Calculated properties

* GdLi₃P₂ (0001) surface (No. 164): r²SCAN (remark: may be polar) surface energy σ 0.93 J m-2
* Cu2MgIn2S5 (Cm), (71-2) surface: r²SCAN surface energy σ 0.57 J m-2